{"compound": "VNiGa2", "space_group": "P4/mmm", "system": "(110) surface, 3.8 Å film", "method": "r²SCAN", "density of electronic states g(E) within roughly 0.2 eV on either side of the Fermi level [states/eV per atom]": 0.698}